According to r²SCAN, Fe₂InCrS₆ (space group P1̄, #2) has an energy of formation of -0.66 eV/atom.
At the r²SCAN+rVV10 level, HBr₂ (space group P1̄, #2) shows a density of 3.59 g/cm³, an energy above competing phases of 5 meV/atom and a cohesive energy of 1.94 eV/atom.
According to r²SCAN, KIF₆ (potassium hexafluoroiodate) (space group R3̄, #148) has a volume of 15.6 Å³/atom.
At the r²SCANh level, Lu2BiO4Br (space group P4mm) shows an energy of formation of -2.82 eV/atom.
According to PBE, NaTbS₂ (space group R3̄m, #166) (gap: HSE06, wavelength: 589, thickness: 500) (remark: 4f levels left out) has a theoretical Kane energy of the transition across the least direct gap of 2.21 eV.
According to r²SCAN, TaVC (space group P3m1, #156) has a volume of 12.4 Å³/atom.
According to r²SCAN, RuVO₄ (space group Cmmm, #65) has an energy of formation of -1.88 eV/atom.
At the PBE level, ZnPtF₆ (space group R3̄, #148) shows an energy of formation of -1.72 eV/atom.
At the r²SCAN+rVV10 level, MgCd₂S₃ (space group P3̄m1, #164) shows a shear modulus of 44 GPa.
According to r²SCAN0, K3AlF6 (space group Fm-3m) has a theoretical least direct gap of 10.07 eV, a density of 2.79 g/cm³ and an energy above competing phases of 18 meV/atom.
At the PBE level, TmMg₃ (space group R3̄m, #166) shows a density of 4.05 g/cm³, an energy above competing phases of 12 meV/atom and a states at Fermi level of 1.00 per eV per atom.
At the r²SCAN+U level, NaNiGaF6 (space group R3) shows a density of 4.02 g/cm³.